Calculated properties

Within r2SCAN meta-GGA, Ru₂Pt [C2/c, No. 15] is found to have an intrinsic resistivity at 300 K of 25 micro-ohm cm.
Sr2ZnAl7 [P-4m2] was studied in DFT (PBEsol), where its intrinsic resistivity at 300 K equals 19 micro-ohm cm.
Within DFT (PBEsol), ordered In₀.₅Ga₀.₅Sb [P4/nmm, No. 129] (remark: doubtful: the cell is unstable against strain in DFT) is found to have a single-crystal elastic constant C11 of 40.60 GPa, a single-crystal elastic constant C12 of 59.34 GPa, a single-crystal elastic constant C13 of 34.24 GPa, a single-crystal elastic constant C33 of 84.43 GPa and a single-crystal elastic constant C44 of 14.36 GPa.
Mg3Zn5S5Te3 [P3m1] was studied in DFT (PBEsol), where its formation energy per atom equals -0.8 eV atom⁻¹.
Ti₃Ir₂NiZn₃ [P6̄2m, No. 189] was studied in r2SCAN meta-GGA, where its phonon-limited basal-plane resistivity at 300 K equals 134.2 micro-ohm cm, its c-axis ρ_e-ph at 300 K equals 105.7 micro-ohm cm, its λ_e-ph equals 0.782 and its electron MFP at 300 K equals 2.151 nm.
Cu2ZnSiS2Se2 [Fmm2] (-3% biaxial strain in the (001) plane, other dimensions held) was studied in r2SCAN meta-GGA (remark: doubtful: two programs disagree under PBEsol), where its total energy per atom referenced to zero strain equals 20.58 meV/atom.
Sc₂CoAg [P4/mmm, No. 123] was studied in PET-OMat-S (machine-learned potential) (remark: doubtful: it relaxed to a cell whose proportions differ from the given one's by over 8%), where its single-crystal elastic constant C44 equals 43.50 GPa, its isotropic Poisson ratio (VRH) equals 0.305, its longitudinal sound speed in the polycrystalline material equals 4.716 km s⁻¹, its isotropic aggregate V_S equals 2.498 km s⁻¹ and its θ_D from the mean sound velocity equals 317.9 K.
Mn₂FePb [F4̄3m, No. 216] was studied in r²SCAN+rVV10 (remark: not the ground state), where its near-Fermi-level density of states (DOS, window half-width ≈ 0.2 eV) equals 1.124 states/eV per atom, its average electron speed at the Fermi level equals 2.443 10⁵ m/s, its spin polarisation near the Fermi level equals -69.18 % and its maximum local spin moment equals 3.847 μB.
Ca₃In₂As₄ [C2/m, No. 12] was studied in DFT (PBEsol), where its CBM effective mass equals 0.29 mₑ.
Hf3Al5B [R32] was studied in OFR2 (remark: doubtful: the cell and its end members may not have kept one structure), where its ΔE_mix vs. P6/mmm HfB₂ and P6/mmm HfAl₂ equals 246.6 meV/atom.
CuPt-ordered In₀.₅Ga₀.₅As [R3m, No. 160] was studied in r2SCAN meta-GGA, where its minimum optical phonon frequency ω_min at the Γ point (imaginary modes negative) equals 52.36 1/cm, its lattice thermal conductivity at 300 K, averaged over x, y and z equals 19.50 W/m·K, its phonon thermal conductivity perpendicular to the c-axis at 300 K equals 20.27 W/m·K, its c-axis lattice thermal conductivity at 300 K equals 17.98 W/m·K and its lattice thermal conductivity (κ_xx + κ_yy + κ_zz)/3 at 300 K with one isotope per element equals 19.64 W/m·K. In experiments on In0.5Ga0.5As (alloy, F-43m), the thermal conductivity is 0.05 W/(cm K) (polycrystal, lattice part, minimum of the alloy series).
Within HSE06 hybrid DFT, Na3H2F [Immm] (at 1.5 GPa) (remark: without LO-TO splitting) is found to have a maximum zone-center phonon frequency (no LO-TO splitting) of 891 1/cm.
Within PET-OMAD-S (machine-learned potential), Mg2AlIn3Se8 [R-3m] is found to have a formation energy per atom of -0.8 eV atom⁻¹.
YRuGe₃ [I4mm, No. 107] was studied in HSE06 hybrid DFT, where its formation energy per atom equals -0.6 eV atom⁻¹.
Within SevenNet-l3i5 (machine-learned potential), SrAuGa₂Sn [Imm2, No. 44] is found to have a Hill shear modulus of 11.82 GPa, a Young's modulus (Voigt–Reuss–Hill average) of 33.04 GPa, an isotropic Poisson ratio (VRH) of 0.397, a longitudinal sound speed in the polycrystalline material of 3.033 km s⁻¹, an isotropic aggregate V_S of 1.252 km s⁻¹ and a θ_D from the mean sound velocity of 146.4 K.
Within r2SCAN meta-GGA, YGaAl2N4 [Pmm2] (remark: without LO-TO splitting) is found to have a maximum zone-center phonon frequency (no LO-TO splitting) of 722 1/cm.
Within LDA (VWN)+SOC, Mg₂Sn [P6₃/mmc, No. 194] (on the lattice of Mg2Ga) (remark: doubtful) is found to have a near-Fermi-level density of states (DOS, window half-width ≈ 0.2 eV) of 0.372 states/eV per atom.
Within rVV10, HfZrSnS₆ [Cm, No. 8] (-1% biaxial strain in the (001) plane) is found to have a total energy per atom referenced to zero strain of 2.124 meV/atom and a mean in-plane stress σ_∥ (positive = tensile) of -1.479 GPa.
Within HSE06 hybrid DFT, In2Ga2NSb3 [Cm] (at 3 GPa) is found to have a near-Fermi-level density of states (DOS, window half-width ≈ 0.2 eV) of 0.049 states/eV per atom.
Within DFT-LDA, LiScC [F4̄3m, No. 216] (+1% uniaxial strain along [111]) is found to have a theoretical lowest direct band-gap energy E_dir of 0.899 eV.
BaSnTe2 [R-3m] was studied in rSCAN (remark: doubtful: it includes the strain energy of another functional's geometry), where its formation energy per atom equals -1.1 eV atom⁻¹.
Sn₃BiSbSe₆ [P312, No. 149] was studied in DFT (PBEsol), where its theoretical energy gap equals 0.0 eV.
Within HSE06 hybrid DFT, Ga₂Al₃P₄As [Imm2, No. 44] (at 4 GPa) is found to have a minimum optical phonon frequency ω_min at the Γ point (imaginary modes negative) of 78.90 1/cm.
Within r²SCAN+D3(BJ), TiSSe [P3̄m1, No. 164] is found to have a V/N of 20 Å3/atom.